Simulation summary

Crystal & Space group & Case & Method & Result \\
\hline
MnP-type PtGe & - & -1.5% biaxial strain in the (001) plane & PBEsol & DOS near EF (about ±0.2 eV) 0.265 states/eV per atom; strain-induced change in total energy 5.706 meV atom⁻¹; mean in-plane stress σ∥ (positive = tensile) -3.660 GPa \\
ScInS2 & P6_3/mmc & -4.5% biaxial strain in the (0001) plane & PBEsol+D3(BJ)-ATM & lowest optical phonon frequency at Γ (imaginary shown as negative) 39.69 1/cm \\